Calculated properties

rhombohedral barium metatitanate in R3m, Cr at an interstitial site ($\mathrm{Cr_{i}}$) / DD-RSH-CAM (remark: a lower state may be missing; this method missed its lab check on levels) / emission width at 300 K (electron capture at charge +3): 0.72 eV
hydroxylated α-Al$_{2}$O$_{3}$(0001) (15.3 bridging OH/nm²), band of the antisymmetric Mo-F stretch of F bonded to Mo (the lower in wavenumber of 2 such; 2 modes per cell) at the reacting site after the step O-MoF5* + H2O → O-MoF4(OH)* + HF (earlier: MoF6 binds at O-H and loses F as HF), 1.4 nm² surface cell / r2SCAN+rVV10 (remark: such values missed their lab check in r2SCAN+rVV10; the product may have lower forms; less sure, as it couples to atoms that were held) / harmonic wavenumber (intensity-weighted mean): 567 cm-1 / harmonic wavenumber with D in place of H: 563 cm-1
SiC in P63mc, C on Si's site at the triple Shockley stacking fault (5,3) on (0001), 4H polytype, Zhdanov numbers counted towards the Si face, charge 0, relative to its cubic site in the bulk / HSE06 on r2SCAN geometries (VASP) (remark: not checked against measurements) / site energy (0.9 Å from the fault's middle towards the anion face, in cubic stacking): 0.019 eV / site energy (1.6 Å from the fault's middle towards the cation face, in hexagonal stacking): 0.037 eV / site energy (4.1 Å from the fault's middle towards the cation face, in cubic stacking): -0.010 eV
reaction AlH(Me-amd)* → Al(Me-amd)* + H* on Ru(0001), Me-amd: N,N'-dimethylacetamidinate / optB88-vdW//rev-vdW-DF2 (remark: the same calculation in rev-vdW-DF2 missed its lab check) / activation barrier from the adsorbed reactant: 0.12 eV
formation of [ZrCl$_{3}$(H$_{2}$O)$_{4}$]⁺ from [ZrCl$_{2}$(H$_{2}$O)$_{6}$]²⁺ and Cl⁻ in aqueous solution with release of 2 H$_{2}$O / ωB97M-V/C-PCM//B3LYP-D4 with no outer waters (remark: the same calculation in ωB97M-V/SMD missed its lab check) / log10 of the binding constant at 25 °C: 10.3
Ru(acac)3 adsorbed on the clean Mo(110) surface, 0.65 intact molecules per nm² / rev-vdW-DF2 (remark: partly dissociated, with a bond stretched by over 18%; at best metastable, as a reacted form is lower in r2SCAN+rVV10) / shortest bond from adsorbate Ru to surface Mo: 2.64 Å
tetragonal (P42/nmc) phase of Hf$_{0.5}$Zr$_{0.5}$O$_{2}$ doped with Ga on 6.25% of cation sites, with 1.56% of the O sites vacant for charge compensation, epitaxially strained to the (111) plane of the polar phase at +1% biaxial strain, in its own lowest-energy orientation, single Hf$_{15}$Zr$_{15}$Ga$_{2}$O$_{63}$ SQS / r2SCAN+rVV10 (remark: this method missed its lab check; the tetragonal cell is distorted, and is tetragonal only on average) / energy relative to the polar Pca21 film: 12.7 meV per formula unit
amorphous oxide with a metal composition of In:Ga:Zn = 2:2:1, O atom (neighbours In at 2.08 Å (which has 5 O), In at 2.13 Å (5 O), In at 2.13 Å (6 O)), pristine, quenched model 1, 1 eV broadening, energies calibrated against the measured ZnO peak / LAK with a full core hole on r2SCAN geometries (remark: not checked against measurements; a learned potential made the glass) / peak cross-section of the O K-edge absorption (1st of 3 peaks): 0.97 Mb / peak cross-section of the O K-edge absorption (2nd of 3 peaks): 0.69 Mb / peak cross-section of the O K-edge absorption (3rd of 3 peaks): 0.44 Mb
wurtzite ZnO in P63mc, N on O's site next to a vacancy of O, charge 0, spin 1/2, about Cs symmetry, nucleus: Zn with 1 N at 1.87 Å and 2 O at 1.96 Å, 3.39 Å from the atom with the most spin / HSE06 (remark: this charge is never the stable one; the isotropic part lacks core polarization) / isotropic ⁶⁷Zn hyperfine coupling a: -20.4 MHz / axial ⁶⁷Zn hyperfine coupling b (A∥ = a + 2b): 3.57 MHz
loss of one ligand from Al(N(CH$_{3}$)$_{2}$)3* to form Al(N(CH$_{3}$)$_{2}$)2* and N(CH$_{3}$)$_{2}$* on aluminum/cobalt-terminated CoAl(110) / harmonic transition-state theory on r2SCAN+rVV10//rev-vdW-DF2 (remark: the same calculation in rev-vdW-DF2 missed its lab check on barriers; the program warned about an electronic state; the barrier may be far too high, as the path may not begin at the reactant's lowest pose; the slab's lower magnetic state isn't used) / log10 of the forward rate constant in s⁻¹ (200 °C): 9.7 / log10 of the forward rate constant in s⁻¹ (300 °C): 10.1 / log10 of the forward rate constant in s⁻¹ (400 °C): 10.4 / log10 of the backward rate constant in s⁻¹ (300 °C, per site at unit coverages): 8.5 / log10 of the reaction probability per collision from the gas (300 °C): 0.0
Pca2_1 ZrO$_{2}$ (111) slab in vacuum (3 cation layers), bare surfaces, in-plane lattice vectors optimized, as-cleaved areas, polar c-axis, faces assigned from the as-cleaved polarization / PBEsol on r2SCAN+rVV10 geometries (remark: not checked against measurements; the film left that phase as it relaxed, and what it became depends on the search) / excess energy per surface area (mean of both faces, relative to the crystal): 0.956 J/m² / energy relative to the bulk monoclinic (P21/c) phase: 507.5 meV per cation / vacuum level at the polarization's positive face minus that at its negative face: 0.00 eV
indium gallium zinc oxide (InGaZnO$_{4}$) in P2/m, Li–vacancy complex (LiZn–VIn), cation-ordered model, 6-fold O-coordinated In site, mean neighbour distance 2.19 Å, spin moment 1 μB at charge -1 and 2 μB at charge -2, higher-energy local minimum at charge -1 / HISS (remark: may be a broken-symmetry spin state; one charge is never the lowest (negative U)) / mass-weighted displacement ΔQ between the charge states (-1/-2): 3.37 amu^½ Å / largest displacement of an atom between the charge states (-1/-2): 0.20 Å